First-principles data

According to EAM (force field), hexagonal close-packed ruthenium (uniaxial strain ∥ [11-20]: +1.5%, transverse dimensions constant) has an energy relative to the unstrained cell of 3.929 meV/atom and a uniaxial stress, positive in tension of 5.454 GPa.

According to CHGNet 0.3.0 (machine-learned potential), RuSb (Pnma) (+2.4% biaxial strain in the (010) plane) (remark: doubtful: it relaxed to a cell whose proportions differ from the given one's by over 8%) has an energy relative to the unstrained cell of 4.145 meV/atom and a mean in-plane stress, positive in tension of 1.509 GPa.

At the DFT-r2SCAN level, CrB-type manganese monoboride (biaxially strained by +3% in the (001) plane, cell otherwise fixed) (remark: doubtful) shows an energy relative to the unstrained cell of 22.35 meV/atom and a mean in-plane stress, positive in tension of 12.82 GPa.

At the PET-MAD-S 1.6 (machine-learned potential) level, PdGeS (Pca21) (+0.75% biaxial strain in the (010) plane) shows an energy relative to the unstrained cell of 1.446 meV/atom and a mean in-plane stress, positive in tension of 1.732 GPa.

According to DFT-r2SCAN, In2B2Al3As7 (R3m, #160) (biaxially strained by -3% in the (0001) plane, cell otherwise fixed) has an energy relative to the unstrained cell of 22.66 meV/atom and a mean in-plane stress, positive in tension of -5.853 GPa.

At the MACE-MPA-0 (machine-learned potential) level, BaGa2B2O7 (Cmcm, #63) (biaxially strained by -4.5% in the (001) plane, cell otherwise fixed) shows an energy relative to the unstrained cell of 40.49 meV/atom and a mean in-plane stress, positive in tension of -12.37 GPa.

According to MACE-MPA-0 (machine-learned potential), FeAl (Pm-3m) (+4.5% shear strain between [001] and [110]) has an energy relative to the unstrained cell of 10.50 meV/atom and a shear stress of 6.426 GPa.

According to PET-OMAD-S (machine-learned potential), nickel trialuminide (Pmmm, #47) (ε_biax = -2.4% in the (010) plane) has an energy relative to the unstrained cell of 10.60 meV/atom and a mean in-plane stress, positive in tension of -5.291 GPa.

At the SevenNet-0 (machine-learned potential) level, Rh5PtNi4 (P3m1, #156) (uniaxially strained by -2.4% along [0001]) shows an energy relative to the unstrained cell of 5.936 meV/atom and a uniaxial stress, positive in tension of -5.904 GPa.

According to PET-OMAD-S (machine-learned potential), La2Al2Pb3Ge (P3m1, #156) (uniaxially strained by +0.8% along [11-20]) has an energy relative to the unstrained cell of 0.048 meV/atom and a uniaxial stress, positive in tension of 0.132 GPa.

According to Stillinger-Weber (force field), Cd2Hg3S5 (R3m) (+2.4% uniaxial strain along [1-100]) has an energy relative to the unstrained cell of 3.660 meV/atom and a uniaxial stress, positive in tension of 1.968 GPa.

At the DFT-PBEsol level, In5GaAlN7 (R3m, #160) (uniaxial strain ∥ [0001]: -1.5%, transverse dimensions constant) shows an energy relative to the unstrained cell of 3.409 meV/atom and a uniaxial stress, positive in tension of -6.076 GPa.

According to PET-OMAD-S (machine-learned potential), CoCuAl2 (I4/mmm, #139) (uniaxially strained by -1% along [110]) has an energy relative to the unstrained cell of 0.337 meV/atom and a uniaxial stress, positive in tension of -0.907 GPa.

According to DFT-PBEsol, GeSi5 (C222) (+1.5% biaxial strain in the (001) plane) has an energy relative to the unstrained cell of 4.493 meV/atom and a mean in-plane stress, positive in tension of 2.331 GPa.

At the MACE-MPA-0 (machine-learned potential) level, purple gold (AuAl2) (strained +1.5% in shear between [001] and [110]) shows an energy relative to the unstrained cell of 0.758 meV/atom and a shear stress of 0.872 GPa.

According to PET-OMAD-S (machine-learned potential), copper germanium sulfide (Imm2, #44) (ε_biax = +1.5% in the (100) plane) has an energy relative to the unstrained cell of 3.345 meV/atom and a mean in-plane stress, positive in tension of 1.963 GPa.

According to DFT-PBEsol, InGa2AlAs4 (Pm, #6) (uniaxially strained by +1.5% along [100]) has an energy relative to the unstrained cell of 1.555 meV/atom and a uniaxial stress, positive in tension of 1.420 GPa.

According to N12, Pb6SSe4Te (P3m1) (-1.2% biaxial strain in the (0001) plane) has an energy relative to the unstrained cell of 2.081 meV/atom and a mean in-plane stress, positive in tension of -0.871 GPa.

At the SevenNet-l3i5 (machine-learned potential) level, Ge10Sn3SiC2 (Cm, #8) (uniaxially strained by +2.4% along [010]) shows an energy relative to the unstrained cell of 1.927 meV/atom and a uniaxial stress, positive in tension of 1.149 GPa.

According to rVV10, Zr5SSe9 (P3m1, #156) (ε_biax = -2% in the (0001) plane) has an energy relative to the unstrained cell of 8.562 meV/atom and a mean in-plane stress, positive in tension of -2.753 GPa.

At the WC level, delta-vanadyl phosphate (uniaxially strained by -1% along [001]) shows an energy relative to the unstrained cell of 0.638 meV/atom and a uniaxial stress, positive in tension of -1.639 GPa.

At the DFT-PBEsol level, ReSTe (F-43m) (-3% uniaxial strain along [110]) shows an energy relative to the unstrained cell of 7.525 meV/atom and a uniaxial stress, positive in tension of -3.985 GPa.

At the MEAM (force field) level, Fe7Mn3 (P3m1, #156) (strained +6.75% in shear between [0001] and [11-20]) shows an energy relative to the unstrained cell of 5.592 meV/atom and a shear stress of 2.130 GPa.

At the DFT-PBEsol level, HfNiGa (P-62m) (+3% uniaxial strain along [0001], other dimensions held) (remark: doubtful: the k-mesh, or the interpolation on it, may be too coarse) shows an energy relative to the unstrained cell of 8.538 meV/atom and a uniaxial stress, positive in tension of 5.660 GPa.